Task: estimate the DFT-r2SCAN result for LaPdZn11 in C2/m.
Answer: ε_1 at 633 nm -10 and imaginary part of the relative permittivity at 633 nm 27

Task: estimate the r2SCAN+rVV10 result for GaIrSe3 in P2_1/m, #11.
Answer: dE_g/dP -35.5 meV/GPa, computed volume deformation potential of the band gap a_V 1.03 eV, computed derivative of the smallest direct gap with respect to ln V 0.56 eV and bulk modulus of elasticity 29.0 GPa

Q: What does DFT-r2SCAN give for Sc2NiIrAl4 in Amm2?
A: The abs. cross section per particle volume (small sphere in water, 400–700 nm) is 18 μm²/μm³ and the abs. cross section per particle volume (small sphere in water, 700–1350 nm) is 5.3 μm²/μm³.

Task: estimate the r2SCAN+U result for Ni3TiSb2(PO4)6 in R3, #146.
Answer: electron effective mass in the ab plane 2.5 m_e and electron effective mass along [001] 1.6 m_e

Task: estimate the DFT-r2SCAN result for LaPtAl4Ge2 in R-3m, #166.
Answer: ⟨V_Bader⟩(La) 23.1 Å³, ⟨V_Bader⟩(Pt) 39.9 Å³, ⟨V_Bader⟩(Al) 8.1 Å³ and ⟨V_Bader⟩(Ge) 34.2 Å³

Task: estimate the DFT-r2SCAN result for CaAu8Bi3 in R3m, #160.
Answer: abs. cross section per particle volume (small sphere in water, 400–700 nm) 12 μm²/μm³ and abs. cross section per particle volume (small sphere in water, 700–1350 nm) 3.5 μm²/μm³

Q: What does DFT-r2SCAN give for HfZrN in P3m1, #156?
A: The shear modulus μ is 82.9 GPa, the Young's modulus of elasticity is 213 GPa, the transverse contraction ratio is 0.28, the mass density is 9.85 g cm⁻³, the bulk modulus of elasticity is 163 GPa and the A^U is 2.5.

Q: What does r2SCAN+U give for Cr3Nb6O11 in P-3m1, #164?
A: The niobium electric field gradient (V_zz) is -11.5 ×10²¹ V/m², the η_Q(Nb) is 0.44, the magnitude of the Nb quadrupole coupling constant is 89.2 MHz and the frequency of the uppermost Nb NQR line is 14.6 MHz.